Computed values

Within r2SCAN+SOC, a platinum dopant on a palladium site (Pt<sub>Pd</sub>) (site 2 of 3) in NbPd<sub>5</sub> (C2/m) (5% Pt substitution) is found to have an average DOS within approximately ±0.4 eV of the Fermi level of 0.740 states/eV per atom.